crystal; space group; system; theory; result; measured
Ta-Ni-Cu-Ga compound TaNi3Cu3Ga; Pmmm; -; DFT-PBEsol; "lattice constant a 3.678 Å; lattice constant b 3.851 Å; lattice constant c 6.779 Å; density 10.68 g/cm³; mean distance to the nearest neighbour 2.487 Å; shortest distance from Ta to its first shell of neighbours 2.522 Å"; -
L12 AlNi3; -; -; DFT-PBEsol; "lattice constant a 3.519 Å; density 7.739 g/cm³; mean distance to the nearest neighbour 2.488 Å; shortest distance from Ni to its first shell of neighbours 2.488 Å; longest distance from Ni to its first shell of neighbours 2.488 Å"; a = 3.57 Å (γ'), density = 7.5 g/cm³
Cu2GaAlS4; I-4; +2.25% biaxial strain in the (001) plane; DFT-PBE; "lattice constant a 5.494 Å; lattice constant c 10.34 Å; density 3.746 g/cm³; mean distance to the nearest neighbour 2.315 Å; shortest distance from S to its first shell of neighbours 2.297 Å; strain normal to the (001) plane -2.676 %"; -
CoNiCu2; P4mm; -; DFT-PBEsol; "lattice constant a 2.479 Å; lattice constant c 7.063 Å; density 9.361 g/cm³; mean distance to the nearest neighbour 2.443 Å"; -
lead hafnium zirconium oxide Pb2HfZrO6; P4/mmm; at 3 GPa; DFT-PBEsol; "lattice constant a 4.102 Å; lattice constant c 8.207 Å; density 9.381 g/cm³; mean distance to the nearest neighbour 2.216 Å; shortest distance from Pb to its first shell of neighbours 2.894 Å; longest distance from Pb to its first shell of neighbours 2.908 Å"; -
vanadium molybdenum nitride VMoN2; P-6m2; -1.5% biaxial strain in the (0001) plane; DFT-PBEsol; "lattice constant a 2.738 Å; lattice constant c 11.00 Å; density 8.132 g/cm³; mean distance to the nearest neighbour 2.077 Å; shortest distance from N to its first shell of neighbours 2.036 Å; longest distance from N to its first shell of neighbours 2.154 Å"; -
TiMoN2; R-3m; -; DFT-PBEsol; "lattice constant a 2.979 Å; lattice constant c 14.93 Å; density 7.460 g/cm³; mean distance to the nearest neighbour 2.103 Å"; -
terbium manganese osmium boride TbMn2OsB4; Cmcm; -; DFT-PBE; "lattice constant a 3.031 Å; lattice constant b 11.38 Å; lattice constant c 9.664 Å"; -
CoMg3Si2O8; Pmc2_1; -; DFT-PBEsol; "lattice constant a 5.989 Å; lattice constant b 4.761 Å; lattice constant c 10.14 Å; density 3.631 g/cm³; mean distance to the nearest neighbour 1.762 Å"; -
vanadium tungsten molybdenum sulfide V2WMoS8; Pmm2; -; PBE+D3(BJ); "lattice constant a 3.144 Å; lattice constant b 11.79 Å; lattice constant c 5.451 Å; density 5.243 g/cm³; mean distance to the nearest neighbour 2.354 Å; shortest distance from Mo to its first shell of neighbours 2.385 Å"; -
manganese tin selenide MnSnSe3; R3; -; DFT-PBE; "lattice constant a 6.776 Å; lattice constant c 18.71 Å; density 5.499 g/cm³; mean distance to the nearest neighbour 2.589 Å; shortest distance from Sn to its first shell of neighbours 2.799 Å; longest distance from Sn to its first shell of neighbours 2.871 Å"; -
lead zirconium titanium oxide Pb2ZrTiO6; Pmm2; +0.5% biaxial strain in the (001) plane; DFT-PBEsol; "lattice constant a 4.027 Å; lattice constant b 7.972 Å; lattice constant c 4.242 Å; density 7.919 g/cm³; mean distance to the nearest neighbour 2.035 Å; shortest distance from Pb to its first shell of neighbours 2.471 Å"; -
Ga5InSe4S2; Cm; +1.2% biaxial strain in the (100) plane; PBE+D3(BJ); "lattice constant a 16.00 Å; lattice constant b 3.811 Å; lattice constant c 11.96 Å; density 4.736 g/cm³; mean distance to the nearest neighbour 2.435 Å; shortest distance from In to its first shell of neighbours 2.520 Å"; -
ordered Sc0.6In0.4N; I4/mmm; +1.5% uniaxial strain along [001]; DFT-PBE; "lattice constant a 3.231 Å; lattice constant c 23.50 Å; density 5.883 g/cm³; mean distance to the nearest neighbour 2.263 Å; shortest distance from Sc to its first shell of neighbours 2.230 Å; longest distance from Sc to its first shell of neighbours 2.369 Å"; -
Hf2CH; R-3m; -; DFT-PBEsol; "lattice constant a 3.280 Å; lattice constant c 15.48 Å; density 12.78 g/cm³; mean distance to the nearest neighbour 2.270 Å"; -
rock-salt ScN; -; -; DFT-PBEsol; "lattice constant a 4.465 Å; density 4.400 g/cm³; mean distance to the nearest neighbour 2.233 Å; shortest distance from N to its first shell of neighbours 2.233 Å; longest distance from N to its first shell of neighbours 2.233 Å"; a = 4.496 Å (face-centred cubic), density = 4.21 g/cm³ (cubic, theoretical density)
GeSiN2O; Cm; -1% biaxial strain in the (001) plane; DFT-PBE; "lattice constant a 10.17 Å; lattice constant b 2.976 Å; lattice constant c 4.838 Å; density 3.690 g/cm³; mean distance to the nearest neighbour 1.709 Å; shortest distance from N to its first shell of neighbours 1.748 Å"; -
scandium niobium silicide ScNbSi; Fmmm; -; DFT (r2SCAN); "lattice constant a 5.160 Å; lattice constant b 8.805 Å; lattice constant c 9.315 Å; density 5.209 g/cm³; mean distance to the nearest neighbour 2.685 Å; shortest distance from Nb to its first shell of neighbours 2.702 Å"; -
hafnium niobium titanium oxide HfNb2TiO8; Cmm2; +1.5% biaxial strain in the (010) plane; DFT-PBEsol; "lattice constant a 6.832 Å; lattice constant b 6.696 Å; lattice constant c 6.218 Å; density 6.306 g/cm³; mean distance to the nearest neighbour 2.025 Å; shortest distance from Nb to its first shell of neighbours 2.003 Å"; -
lutetium gallium oxide LuGa3O6; Cm; +1.2% biaxial strain in the (010) plane; DFT-PBE; "lattice constant a 12.98 Å; lattice constant b 3.185 Å; lattice constant c 6.099 Å; density 6.481 g/cm³; mean distance to the nearest neighbour 1.918 Å; shortest distance from Lu to its first shell of neighbours 2.133 Å"; -
BaSrIn2O5; Cc; +1% uniaxial strain along [100]; DFT-PBE; "lattice constant a 17.54 Å; lattice constant b 6.152 Å; lattice constant c 5.968 Å; density 5.856 g/cm³; mean distance to the nearest neighbour 2.213 Å; shortest distance from In to its first shell of neighbours 2.047 Å"; -
rutile-type FeF2; -; -; DFT-PBE; "lattice constant a 4.726 Å; lattice constant c 3.348 Å; density 4.168 g/cm³; mean distance to the nearest neighbour 1.996 Å; shortest distance from F to its first shell of neighbours 1.996 Å; longest distance from F to its first shell of neighbours 2.148 Å"; a = 4.7, c = 3.3 Å (rutile), density = 4.28 g/cm³ (rutile)
PtSnS2Se2; C2/m; -; PBE+D3(BJ); "lattice constant a 12.21 Å; lattice constant b 3.732 Å; lattice constant c 6.415 Å; density 7.009 g/cm³; mean distance to the nearest neighbour 2.472 Å; β of the conventional cell 119.7 °"; -
ZrPtS4; P2/m; -0.8% biaxial strain in the (100) plane; PBE+D3(BJ); "lattice constant a 5.663 Å; lattice constant b 3.580 Å; lattice constant c 5.779 Å; density 5.885 g/cm³; mean distance to the nearest neighbour 2.446 Å; shortest distance from Zr to its first shell of neighbours 2.540 Å"; -